According to PBEsol, AlKSiO4 (I-4, #82) (-1% biaxial strain parallel to (001)) has an optical absorption threshold at 10 per micron of 6.663 eV, a reflectivity at 589 nm of 5.179 %, an index of refraction at 589 nm of 1.589, an Im(ñ) at 589 nm of 0.000, an index of refraction at 193 nm of 1.897 and an Im(ñ) at 193 nm of 0.113. Experiment gives unstrained AlKSiO4 (kaliophilite) a refractive index of 1.532 (at 589 nm).
At the HSE06 level, alpha-PbO2-type SnO2 (Pbcn, #60) (uniaxial strain ∥ [001]: -1.2%) shows an optical absorption threshold at 10 per micron of 5.190 eV, a reflectivity at 589 nm of 9.664 %, an index of refraction at 589 nm of 1.902, an Im(ñ) at 589 nm of 0.000, an index of refraction at 193 nm of 2.138 and an Im(ñ) at 193 nm of 0.300. In experiments on unstrained SnO2 (P42/mnm), the refractive index is 2 (at 589 nm).